First-principles data

We ran rev-vdW-DF2 on Al3AgZr4 in Pmmm and found that its formation energy per atom is -0.35 eV atom⁻¹.

We ran r2SCAN+D3(BJ)-ATM on AlAu2 in Cmmm and found that its V/N is 16.4 Å3/atom.

We ran PBEsol on FeRhSrB2 in I-4m2 and found that its V/N is 14.9 Å3/atom.

When Pb3Sn2S2Te3 in Cm is calculated with PET-MAD-S 1.6 (machine-learned potential), the V/N is 31.1 Å3/atom.

When Li2SnF6 in P-31m is calculated with r2SCAN, the εs is 6.6.

When yttrium pentaphosphide in P21/m (+1.6% uniaxial strain along [010]) is calculated with SG4, the lowest ω_opt(Γ) (< 0 if imaginary) is 102.2 cm⁻¹.

When MoTa2 in Fmmm is calculated with r2SCAN, the density ρ is 14.77 g/cm³, the average nearest-neighbour interatomic distance is 2.715 Å, the unit-cell parameter a is 3.228 Å, the cell parameter along the b axis is 4.734 Å, the c-axis lattice parameter is 13.47 Å and the average distance from the Ta site to its 14 nearest neighbors is 3.016 Å.

We ran HSE06 on AlGaAsSb in Pmc21 (+0.5% biaxial strain in the (100) plane) and found that its theoretical minimum vertical band gap is 0.836 eV, its total energy per atom referenced to zero strain is 0.558 meV/atom and its mean in-plane normal stress in the tension-positive convention is 0.685 GPa.